Calculated properties

SiH2Cl2 adsorbed on a free monolayer of h-BN, coverage 0.74 per nm², intact | r2SCAN+rVV10 | net atoms-in-molecules (Bader) charge on the adsorbate: 0.00 e | shift in the local vacuum level above the surface upon adsorption: -0.08 eV
N occupying the oxygen site in amorphous 1:4:1 In-Ga-Zn oxide, at an O site originally bonded to Ga at 1.82 Å, Zn at 1.96 Å, In at 2.08 Å | HISS (remark: a learned potential made the glass; not checked against measurements, and a related check on crystals missed; one site in one model) | (+/-) defect level below the bottom of the conduction band: 1.26 eV | (+/-) defect level above the top of the valence band: 2.44 eV
Sn_In with added H near the a-HfO2/a-In3GaZn2O8 interface, 3.1 Å into the amorphous In3GaZn2O8 from interface 1 | HISS (remark: one site in one model; not checked against measurements) | energy released on binding a free H atom, with the Fermi level at the valence-band maximum of amorphous In3GaZn2O8: 5.35 eV | hydrogen binding energy (positive when bound, relative to the free atom) for a midgap Fermi level in amorphous In3GaZn2O8: 3.75 eV | hydrogen binding energy (positive when bound, relative to the free atom) for E_F at the bottom of the conduction band of amorphous In3GaZn2O8: 2.16 eV
gas-phase reaction Hf(CH3O)(MeCp)2(CH3) + cyclo[NHSiH2NHSiH2] → Hf(cyclo[NSiH2NHSiH2])(MeCp)2(CH3) + CH3OH, second reactant: a molecular model of a silazane ring of two Si; surface modeled: silicon nitride | transition-state theory with Eckart tunneling on r2SCAN-D4//ωB97X-D3(BJ) (remark: not checked against measurements; a structure keeps a stray imaginary mode; part of the path wasn't followed, so the barrier may be higher) | log10 rate constant (cm3 molecule-1 s-1, 100 °C, high-P limit): -23.2 | log10 rate constant (cm3 molecule-1 s-1, 200 °C, high-P limit): -21.9 | log10 rate constant (cm3 molecule-1 s-1, 300 °C, high-P limit): -20.9 | log10 rate constant (cm3 molecule-1 s-1, 400 °C, high-P limit): -20.3
amorphous indium-gallium oxide (3:1 In:Ga), O atom (bonded to 2 In and 2 Ga at 1.89 to 2.35 Å), defect-free, quenched sample 2 | DFT-r2SCAN (remark: such values missed their lab check; a learned potential made the glass) | ¹⁷O quadrupole coupling C_Q (eQV_zz/h): 3.86 MHz | electric field gradient asymmetry parameter: 0.54
bare Ir(111), adsorbed atomic S, coverage 0.98 per nm² | r2SCAN on r2SCAN+rVV10 geometries | WF after adsorption: 5.47 eV
gaseous niobium pentafluoride (NbF5), Nb atom (bonded to 5 F), isolated molecule | RPBE ΔSCF on r2SCAN+rVV10 geometries (remark: its lab check passed, but lacked some of these elements; less sure for a transition metal in a compound) | Nb 3d5/2 BE shift from Nb with 5 bonded Cl neighbors in NbCl5 vapor: 2.32 eV
the reaction 55 TiAl(s) + Ti(N(CH3)2)3Cp(g) → 55/2 TiAl2(s) + 3 Ti2N(s) + 23/2 TiH2(s) + 11 TiC(s) | RPBE//rev-vdW-DF2 (remark: this method missed its lab check, putting depositions too far uphill) | electronic reaction energy ΔE_r: -28.19 eV | Gibbs reaction energy at 200 °C, all gases at 1 bar each: -26.66 eV | Gibbs reaction energy at 300 °C, all gases at 1 bar each: -25.93 eV | Gibbs reaction energy at 400 °C, all gases at 1 bar each: -25.24 eV